Within DFT-r2SCAN, K3Cd2ZnF9 (P-3m1, #164) is found to have a mean Bader charge (K) of 0.91 e, a mean Bader charge (Cd) of 1.49 e, a mean Bader charge (Zn) of 1.52 e and a mean Bader charge (F) of -0.80 e.
Within r2SCAN+rVV10, Ti3Te5 (P-1, #2) is found to have a states at Fermi level with spin-orbit coupling of 0.49 per eV per atom.
CaLaPdGa (Amm2) was studied in DFT-r2SCAN, where its shear modulus equals 13.1 GPa, its Young's modulus equals 36.1 GPa, its Poisson ratio equals 0.38, its density equals 5.70 g/cm³, its hydrostatic bulk modulus equals 49.4 GPa and its universal anisotropy index equals 1.4.
Within r2SCAN+U, Ba2FeIrO6 (P-3m1, #164) is found to have a volume of 13.4 Å³ per atom.
KIr(HF2)F4 (P1, #1) was studied in DFT-r2SCAN, where its energy above hull equals 27 meV/atom, its cohesive energy equals 3.75 eV/atom, its density equals 4.47 g/cm³, its formation energy with spin-orbit coupling equals -2.036 eV/atom and its cohesive energy with spin-orbit coupling equals 3.69 eV/atom.
Within r2SCAN+U, MgW4O12 (P-42m, #111) is found to have a field gradient Vzz (Mg) of -1.84 ×10²¹ V/m², a field gradient's asymmetry (Mg) of 0.00, a quadrupole coupling size (Mg) of 8.85 MHz, a highest NQR line (Mg) of 2.66 MHz, a field gradient Vzz (W) of 16.1 ×10²¹ V/m² and a field gradient's asymmetry (W) of 0.08.
Within DFT-r2SCAN, La3YS4 (Cmmm, #65) is found to have a mean Bader basin volume (La) of 22.6 Å³, a mean Bader basin volume (Y) of 15.8 Å³ and a mean Bader basin volume (S) of 27.9 Å³.
Sc3Au4In (P4/mmm, #123) was studied in DFT-r2SCAN, where its interband ε2 (3 eV) equals 12 and its interband ε2 (5 eV) equals 9.1.
Fr3Mn2Br8 (R-3m, #166) was studied in r2SCAN+U+rVV10, where its nearest neighbours (Mn–Br) equals 2.45 Å and its nearest neighbours (Fr–Br) equals 3.59 Å.
Sr2Ag3ZnGa4 (P-4m2) was studied in DFT-r2SCAN, where its nearest neighbours (Ag–Ga) equals 2.61 Å, its nearest neighbours (Zn–Ga) equals 2.61 Å and its nearest neighbours (Sr–Ag) equals 3.40 Å.
Within DFT-r2SCAN, Hf4NiP (P4/mcc) is found to have a mean Bader basin volume (Hf) of 17.4 Å³, a mean Bader basin volume (Ni) of 17.8 Å³ and a mean Bader basin volume (P) of 19.4 Å³.
Rh8Zn (I4/mmm, #139) was studied in DFT-r2SCAN, where its formation energy equals -0.04 eV per atom.